Computed values

[ωB97M-V//ωB97X-D3(BJ)] reactant complex (RC) of the protolysis Ta(CH3)3Cl2(g) + PH3(g) → Ta(CH3)2(PH2)Cl2(g) + CH4(g), multiplicity: singlet (remark: not checked against measurements): enthalpy at 298 K relative to the separated reactants = -5.2 kJ/mol